First-principles data

[r2SCAN+U] NiIrF6 in R-3: Ni-site Vzz = -0.046 ×10²¹ V/m², magnitude of the Ni quadrupole coupling constant = 0.181 MHz, highest Ni NQR frequency = 0.090 MHz, Ir-site Vzz = 44.1 ×10²¹ V/m², electric field gradient asymmetry η at the iridium nucleus = 0.00
[GW (G0W0 from r2SCAN)] sperrylite (platinum diarsenide): calculated VBM–CBM gap = 0.49 eV [measured: band gap 0.55 eV]